We ran learned potential, on a structure that it relaxed and DFT didn't on orthorhombic perovskite TiBaO3(010) and found that its MLIP adsorption energy of F (MLIP-relaxed structure, no DFT relaxation) is 0.30 eV.
We ran learned potential, on a structure that it relaxed and DFT didn't on beta-AlGaO3(100) and found that its MLIP adsorption energy of F (MLIP-relaxed structure, no DFT relaxation) is 2.62 eV.
We ran learned potential, on a structure that it relaxed and DFT didn't on monoclinic Al8Mn5(31-2) (space group C2/m) (slab: large) and found that its MLIP adsorption energy of F (MLIP-relaxed structure, no DFT relaxation) is -1.18 eV.